First-principles data

Formula; Symmetry; System; Theory; Frequency of the lowest Γ-point optical mode (negative values denote imaginary frequencies) [1/cm]
NbW; #65; using the VW cell parameters; r²SCAN; 208.0